Computed values

compound	symmetry	system	method	result
In1 N8 Sc5 Y2	P4/mmm	V<sub>N</sub><sup>0</sup> (next to 1 In, 4 Sc and 1 Y), 32-atom supercell	DFT-r2SCAN	average outward movement of the atoms coordinating the defect site 0.050 Å; maximum host-atom displacement 0.188 Å
CsKCd2SbAs	P1	-	DFT-PBEsol	formation enthalpy -0.39 eV/atom